Computed values

formula & symmetry & case & functional & result \\
\hline
In$_{4}$Li$_{12}$AsP$_{7}$ & C2 & - & r²SCAN & average volume per atom 18.3 Å³/atom \\
LuNa$_{3}$O$_{2}$F$_{2}$ & R-3m & temperature: 300 & Boltzmann equation in r2SCAN & isotropic average of the lattice thermal conductivity tensor at room temperature (Boltzmann transport, r2SCAN meta-GGA) 7.50 W/mK \\